low-density amorphous InGaZnO₄ (5.24 g/cm³), O atom (bonded to 2 Ga and 1 Zn; 3.65 Å from the defect) at an O vacancy holding two H (charge +2; as one H on metal and a hydroxyl; the missing O was bonded to 2 Ga and 1 Zn; nearest metals Ga at 1.7 Å, Ga at 1.9 Å, In at 4.0 Å, Ga at 4.0 Å and Zn at 4.2 Å)
functional: r2SCAN
remark: such values missed their lab check; a learned potential made the glass; the sign means little, as η is near 1
nuclear quadrupole coupling constant C_Q of ¹⁷O: -4.31 MHz
asymmetry parameter η of the electric field gradient tensor: 0.97